Formula & Space group & Case & Theory & Result \\
\hline
monoclinic Fe3Pt4Ni2 & No. 12 & (100) facet, 15.7 Å slab & r²SCAN+rVV10 & net magnetic moment μ 1.43 μ_B/atom \\
monoclinic Li2CuO2 (lithium cuprate) & No. 12 & Cd incorporated on the Li sublattice, 1 of 12 replaced & GGA-PBEsol & ΔE_sub 2.70 eV \\
monoclinic Pt11Al5 & No. 10 & Ir incorporated on the Pt sublattice (site 1 of 7), 1 of 22 replaced & GGA-PBEsol & average DOS within approximately ±0.4 eV of the Fermi level 0.366 states/eV per atom \\
LaScNi2Si2 & P-3m1 & (11-20) surface, 4.1 Å film & r²SCAN+rVV10 & workfunction 3.46 eV \\
monoclinic ordered InAs0.4Sb0.6 & No. 12 & neutral In interstitial, 30 atoms/cell & r²SCAN & average DOS within approximately ±0.4 eV of the Fermi level 0.421 states/eV per atom \\
tetragonal Rh3Pd & No. 123 & (110) facet, 5.7 Å slab & GGA-PBEsol & surface energy per unit area 2.53 J/m² \\
monoclinic Ag2CdSiSe2Te2 & No. 5 & - & r²SCAN & lattice constant a 13.65 Å; b lattice parameter 6.085 Å; length of lattice vector c 6.044 Å \\
orthorhombic CaCoGa4 & No. 51 & neutral Ca vacancy, 24 atoms/cell & SG4 & average DOS within approximately ±0.4 eV of the Fermi level 0.452 states/eV per atom \\
La4CuZn & P4/mmm & (110) surface, 7.9 Å film & HSE & calculated energy band gap 0.00 eV \\
YGa6AlN8 & P-42m & neutral Al interstitial, 32-atom cell & vdW-DF-cx & net spin magnetic moment per cell 0.946 μB; largest on-site spin moment 0.290 μB \\
VFeCoGa & F-43m & Ge substituting for Ga, 25% Ge & PBEsol+DMFT & highest long-lived on-site d-electron moment in the paramagnetic (PM) phase 0.661 μB; maximum instantaneous local moment of a d shell 1.814 μB \\
hexagonal Ta3InB2 & No. 194 & Hf incorporated on the Ta sublattice (3-fold site), 1 of 18 replaced & DFT-LDA & average DOS within approximately ±0.4 eV of the Fermi level 0.299 states/eV per atom \\